Computed values

monoclinic FeCoSi4(001) surface (C2/m), thickness t = 12.9 Å by PBEsol (remark: doubtful) -> work function Φ 4.78 eV